First-principles data

| crystal | space group | system | method | remark | result |
|---|---|---|---|---|---|
| Mg1 N5 O2 P3 Sr1 | No. 14 | Pm replacing Sr (Pm_{Sr}), in the growth regime where the defect forms most readily | r²SCAN with HSE06 band edges | - | formation energy with Fermi level at valence band top (charge +1) -2.10 eV; formation energy with Fermi level at valence band top (charge 0) 2.26 eV; formation energy with Fermi level at valence band top (charge -2) 11.90 eV; formation energy with Fermi level at valence band top (charge -3) 17.37 eV |
| Sr₂Cu₀.₅Pd₀.₅O₃ | No. 71 | randomly substituted solid solution | HSE | - | calculated band gap 2.54 eV |
| HfZrO4 | Pc | Si on Hf's site next to a vacancy of Zr, an ordered alloy | HSE | Si_Hf–v_Zr(0) can rearrange into a lower defect; the host may rearrange around Si_Hf–v_Zr(0); Si_Hf–v_Zr can rearrange into a lower defect | net spin moment (charge 0) 0 μB |
| B4 zinc(II) oxide | - | Cl replacing O complexed with In replacing Zn (Cl_{O}–In_{Zn}) | PBE0 | - | binding energy (positive if they attract) (Cl_O(+1) + In_Zn(+1) → Cl_O–In_Zn(+2)) -0.76 eV |